First-principles data

gas-phase ion-pair formation e⁻ + 1,4-C6H4F2 → C6H3F2⁺ (SMILES Fc1[c]cc(F)cc1) + H⁻ + e⁻, parent molecule: 1,4-difluorobenzene; B2GP-PLYP-D3(BJ)//ωB97X-D3(BJ) (remark: not checked against measurements); thermochemical threshold energy at 0 K 13.56 eV
gas-phase dissociative ionization e⁻ + NiCl2(cod) → NiCl2⁺ + cod + 2 e⁻, cod: 1,5-cyclooctadiene; B2GP-PLYP-D3(BJ)//ωB97X-D3(BJ) (remark: not checked against measurements; a ground state's spin is unsure); thermochemical threshold energy at 0 K 12.73 eV
gas-phase dissociative electron attachment e⁻ + MgEt2 → MgEt + C2H5⁻; CCSD(T)//ωB97X-D3(BJ) (remark: not checked against measurements); thermochemical threshold energy at 0 K 2.62 eV
the gas-phase dissociative electron attachment e⁻ + IrClBr2 → IrBr2⁻ + Cl; CCSD(T)//ωB97X-D3(BJ) (remark: not checked against measurements); thermochemical threshold energy at 0 K -0.68 eV
gas-phase DEA reaction IrO2I + e⁻ → IrO2 + I⁻; r2SCAN-D4//ωB97X-D3(BJ) (remark: not checked against measurements); thermochemical threshold energy at 0 K -0.15 eV
the gas-phase dissociative ionization e⁻ + SiCl(OH) → Si(OH) + Cl⁺ + 2 e⁻; PBE0-D3(BJ)//ωB97X-D3(BJ) (remark: not checked against measurements); thermochemical threshold energy at 0 K 17.56 eV
the gas-phase dissociative ionization e⁻ + AlF → Al + F⁺ + 2 e⁻; ωB97M-V//ωB97X-D3(BJ) (remark: not checked against measurements); thermochemical threshold energy at 0 K 24.44 eV
gas-phase dissociative ionization e⁻ + TiCp2Me2 → TiCp2Me + CH3⁺ + 2 e⁻; PBE0-D3(BJ)//ωB97X-D3(BJ) (remark: not checked against measurements); thermochemical threshold energy at 0 K 11.63 eV
reaction Ni(O)H(g) + e⁻ → NiH⁺(g) + O(g) + 2e⁻; PBE0-D3(BJ)//ωB97X-D3(BJ) (remark: not checked against measurements; a ground state's spin is unsure); thermochemical threshold energy at 0 K 11.49 eV
gas-phase dissociative electron attachment e⁻ + ZnH(NMe2) → Zn(NMe2) + H⁻; PBE0-D3(BJ)//ωB97X-D3(BJ) (remark: not checked against measurements); thermochemical threshold energy at 0 K 2.76 eV
gas-phase electron-impact dissociative ionization TaHCl4 + e⁻ → Cl⁺ + TaHCl3 + 2e⁻; PBE0-D3(BJ)//ωB97X-D3(BJ) (remark: not checked against measurements); thermochemical threshold energy at 0 K 16.97 eV
gas-phase dissociative ionization e⁻ + GaH2(NEtMe) → GaH2⁺ + NEtMe + 2 e⁻; r2SCAN-D4//ωB97X-D3(BJ) (remark: not checked against measurements); thermochemical threshold energy at 0 K 10.35 eV
gas-phase electron-impact dissociative ionization e + ZnCl2(OH2) → ZnCl2⁺ + H2O + 2e; ωB97M-V//ωB97X-D3(BJ) (remark: not checked against measurements); thermochemical threshold energy at 0 K 12.28 eV
gas-phase dissociative ionization e⁻ + SiH3(nPr) → SiH3 + nPr⁺ (rearranged) + 2 e⁻; CCSD(T)//ωB97X-D3(BJ) (remark: not checked against measurements); thermochemical threshold energy at 0 K 10.88 eV
the gas-phase ion-pair formation e⁻ + Ti(NH2)2(NMe2)2 → Ti(NH2)2(NMe2)⁺ + NMe2⁻ + e⁻; PBE0-D3(BJ)//ωB97X-D3(BJ) (remark: not checked against measurements); thermochemical threshold energy at 0 K 8.74 eV
gas-phase dissociative electron attachment e⁻ + ScCl3(OMe2) → ScCl2(OMe2) + Cl⁻; PBE0-D3(BJ)//ωB97X-D3(BJ) (remark: not checked against measurements); thermochemical threshold energy at 0 K 1.63 eV
OH⁻ formation from MoF5(OH) by gas-phase DEA with loss of neutral MoF5; ωB97M-V//ωB97X-D3(BJ) (remark: not checked against measurements); thermochemical threshold energy at 0 K 0.94 eV
gas-phase dipolar dissociation (CF3)2CHOH + e⁻ → CF3CHCF3⁺ (rearranged) + OH⁻ + e⁻, parent molecule: hexafluoroisopropanol; r2SCAN-D4//ωB97X-D3(BJ) (remark: not checked against measurements); thermochemical threshold energy at 0 K 11.56 eV
dissociation of gas-phase CF2ICF2I on electron capture into neutral F and a loose fragment complex of overall formula CF2ICFI⁻, parent molecule: tetrafluoro-1,2-diiodoethane; PBE0-D3(BJ)//ωB97X-D3(BJ) (remark: not checked against measurements); thermochemical threshold energy at 0 K 1.56 eV
the gas-phase dissociative electron attachment e⁻ + SiCl2(OMe2) → SiCl(OMe2)⁻ (as loosely held pieces) + Cl; CCSD(T)//ωB97X-D3(BJ) (remark: not checked against measurements); thermochemical threshold energy at 0 K 3.61 eV
gas-phase electron-impact dissociative ionization Si(GeH3)Cl3 + e⁻ → Cl⁺ + Si(GeH3)Cl2 + 2e⁻; r2SCAN-D4//ωB97X-D3(BJ) (remark: not checked against measurements); thermochemical threshold energy at 0 K 17.51 eV
electron-impact ion-pair formation from gas-phase GeBr2I2 giving GeBrI2⁺ and Br⁻; CCSD(T)//ωB97X-D3(BJ) (remark: not checked against measurements); thermochemical threshold energy at 0 K 7.40 eV
gas-phase dissociative electron attachment e⁻ + GeMe(NH2)3 → GeMe(NH2)2 + NH2⁻; ωB97M-V//ωB97X-D3(BJ) (remark: not checked against measurements); thermochemical threshold energy at 0 K 3.08 eV
the gas-phase ion-pair formation e⁻ + WO3 → WO2⁺ + O⁻ + e⁻; B2GP-PLYP-D3(BJ)//ωB97X-D3(BJ) (remark: not checked against measurements); thermochemical threshold energy at 0 K 13.55 eV
dissociative electron attachment to gas-phase CFBrI yielding CBrI⁻ + F; CCSD(T)//ωB97X-D3(BJ) (remark: not checked against measurements); thermochemical threshold energy at 0 K 2.09 eV
the gas-phase dissociative electron attachment e⁻ + GeH3Et → GeH2Et⁻ + H; ωB97M-V//ωB97X-D3(BJ) (remark: not checked against measurements); thermochemical threshold energy at 0 K 2.09 eV
the gas-phase dissociative ionization e⁻ + Ga(MeCp)Me → Ga(MeCp) + CH3⁺ + 2 e⁻; B2GP-PLYP-D3(BJ)//ωB97X-D3(BJ) (remark: not checked against measurements); thermochemical threshold energy at 0 K 10.04 eV
gas-phase electron-impact dissociative ionization C2F6 + e⁻ → F⁺ + C2F5 + 2e⁻, parent molecule: hexafluoroethane; PBE0-D3(BJ)//ωB97X-D3(BJ); thermochemical threshold energy at 0 K 22.61 eV
gas-phase dissociative electron attachment e⁻ + Sb(NMe2)2 → Sb(NMe2)⁻ + NMe2; ωB97M-V//ωB97X-D3(BJ) (remark: not checked against measurements); thermochemical threshold energy at 0 K 1.01 eV
dissociative electron attachment to gas-phase SnBr2 yielding SnBr⁻ + Br; B2GP-PLYP-D3(BJ)//ωB97X-D3(BJ) (remark: not checked against measurements); thermochemical threshold energy at 0 K 2.00 eV
gas-phase dissociative ionization e⁻ + PH2(OiPr) → PH(OiPr) + H⁺ + 2 e⁻; r2SCAN-D4//ωB97X-D3(BJ) (remark: not checked against measurements); thermochemical threshold energy at 0 K 16.72 eV
dissociative ionization of gaseous Ba(OH) to Ba + OH⁺ + 2 e⁻ by electron impact; r2SCAN-D4//ωB97X-D3(BJ) (remark: not checked against measurements); thermochemical threshold energy at 0 K 17.79 eV